DFT results

Q: What does r2SCAN meta-GGA give for a Si dopant on an As site (next to 4 Ga) in InGaPAs (R3m) (1 in 8)?
A: The energy of substitution is 1.5 eV.

Task: estimate the PET-OMAD-S (machine-learned potential) result for a P dopant on a Si site (next to 4 Si) in SnSi₇ (P4̄3m) (1 in 28).
Answer: energy of substitution 0.2 eV

Task: estimate the optB88-vdW result for Nb substituting for Zr in ZrN (P63/mmc) (1 in 18) (remark: doubtful: it includes the strain energy of another functional's geometry).
Answer: energy of substitution 1.4 eV

Task: estimate the PET-OMAD-S (machine-learned potential) result for Pb substituting for In in AuInGa (F-43m) (1 in 8).
Answer: energy of substitution 0.6 eV

Q: What does PET-MAD-S 1.6 (machine-learned potential) give for an As dopant on a Te site in WHfS₂Te₂ (P6̄m2) (1 in 8) (remark: doubtful: it includes the strain energy of another functional's geometry)?
A: The energy of substitution is 0.5 eV.

Task: estimate the r2SCAN meta-GGA result for a Ge dopant on an Al site (next to 6 Al and 6 Ta) in Ta₃Al₅ (P4/mmm) (1 in 20) (remark: doubtful: it includes the strain energy of another functional's geometry).
Answer: energy of substitution 0.9 eV

Task: estimate the SevenNet-l3i5 (machine-learned potential) result for a Ga dopant on an Al site (site 2 of 2) in Zn₃Al₂SnO₈ (Cm) (1 in 4).
Answer: energy of substitution 2.8 eV

Task: estimate the DFT (PBEsol) result for a Zn dopant on a Ni site (site 2 of 2) in CoNi₃Si₈ (Pmmm) (1 in 6) (remark: doubtful: it includes the strain energy of another functional's geometry).
Answer: energy of substitution 3.3 eV

Task: estimate the DFT-LDA result for a Fe dopant on a vanadium site in MoVS₄ (P6̄m2) (1 in 4) (remark: doubtful: it includes the strain energy of another functional's geometry).
Answer: energy of substitution 1.1 eV

Q: What does PET-MAD-S 1.6 (machine-learned potential) give for a Ga dopant on an In site in Sc₃InN₄ (C2/m) (1 in 4)?
A: The energy of substitution is -0.3 eV.

Task: estimate the DFT (PBEsol) result for a Sc dopant on a Ti site in AlB2-type TiB₂ (1 in 8).
Answer: energy of substitution 0.7 eV

Q: What does DFT (PBEsol) give for Cl substituting for C in Ta3Nb3C2B4 (P-3m1) (1 in 6) (remark: doubtful)?
A: The energy of substitution is 1.0 eV.

Task: estimate the SevenNet-0 (machine-learned potential) result for a Sn dopant on a Si site in fluorite-type CoSi₂ (Fm3̄m) (1 in 16).
Answer: energy of substitution 1.3 eV

Task: estimate the revTPSS result for a Ge dopant on an As site in In₃AsSb₂ (P3̄m1) (1 in 4) (remark: doubtful: it includes the strain energy of another functional's geometry).
Answer: energy of substitution 0.5 eV

Q: What does DFT (PBE) give for a Mg dopant on an Al site in InAlP₂ (P4̄m2) (1 in 8)?
A: The energy of substitution is 0.9 eV.

Task: estimate the DFT (PBEsol) result for a W dopant on a Ta site in AlB2-type TaB₂ (P6/mmm) (1 in 8).
Answer: energy of substitution 1.7 eV

Task: estimate the DFT-LDA result for In substituting for Ge in Ti4AlGeC2 (P-6m2) (1 in 4).
Answer: energy of substitution 0.8 eV

Task: estimate the WC result for Sn substituting for P (next to 1 Al and 3 Ga) in Ga2AlP2Sb (P3m1) (1 in 8) (remark: doubtful: it includes the strain energy of another functional's geometry).
Answer: energy of substitution 1.4 eV

Task: estimate the DFT (PBEsol) result for Al substituting for Ge (site 4 of 4) in Pt2GeSi (Pm) (1 in 8).
Answer: energy of substitution -1.2 eV

Q: What does DFT (PBEsol) give for a Zn dopant on an As site in Ru₄AsP (P4mm) (1 in 4)?
A: The energy of substitution is 1.1 eV.

Task: estimate the BLYP+D3(BJ) result for a Cl dopant on a Se site in K₂Se (I4/mmm) (under +1.5% of biaxial strain in the (001) plane, 1 in 8) (remark: doubtful: it includes the strain energy of another functional's geometry).
Answer: energy of substitution -0.1 eV

Task: estimate the MACE-MPA-0+D3(BJ) (machine-learned potential) result for a Cd dopant on an In site in chalcopyrite CuInSe₂ (1 in 8).
Answer: energy of substitution 0.1 eV

Q: What does PBEsol+D3(BJ) give for Ge substituting for Al (site 1 of 2) in AlF3 (Cmcm) (1 in 6) (remark: doubtful: it includes the strain energy of another functional's geometry)?
A: The energy of substitution is 6.8 eV.

Task: estimate the SevenNet-l3i5 (machine-learned potential) result for a Co dopant on a Pt site in HfPtSi (Pnma) (1 in 8).
Answer: energy of substitution 0.7 eV

Q: What does r2SCAN meta-GGA give for As substituting for C (site 5 of 5) in Sn6C5Ge (P3m1) (1 in 15) (remark: doubtful: it includes the strain energy of another functional's geometry)?
A: The energy of substitution is 0.1 eV.

Q: What does DFT (PBEsol) give for Ge substituting for Si in stishovite (SiO2) (P42/mnm) (1 in 8)?
A: The energy of substitution is 3.4 eV.

Task: estimate the DFT (PBE) result for a Mo dopant on a W site (site 4 of 4) in W₄S₅Te₃ (P3m1) (1 in 12) (remark: doubtful: it includes the strain energy of another functional's geometry).
Answer: energy of substitution -0.2 eV

Task: estimate the PET-OMat-S+D3(BJ) (machine-learned potential) result for an In dopant on a Sn site (site 2 of 2) in Sn₂GeSiO₈ (Pmmm) (1 in 8).
Answer: energy of substitution 1.7 eV

Q: What does DFT (PBEsol) give for a P dopant on a Si site (site 4 of 5) in Sn₃Si₅ (P3m1) (1 in 20)?
A: The energy of substitution is -0.1 eV.

Task: estimate the DFT (PBEsol) result for Cd substituting for Sc (site 1 of 2) in Sc2InN3 (P-3m1) (1 in 12) (remark: doubtful: it includes the strain energy of another functional's geometry).
Answer: energy of substitution 6.0 eV

Q: What does DFT (PBE) give for a Bi substitutional in S (P3₂21) (1 in 27)?
A: The energy of substitution is 0.4 eV.

Task: estimate the DFT-LDA result for a Bi dopant on a Ge site in ZrGeO₄ (P4/nbm) (1 in 4) (remark: doubtful: it includes the strain energy of another functional's geometry).
Answer: energy of substitution 4.6 eV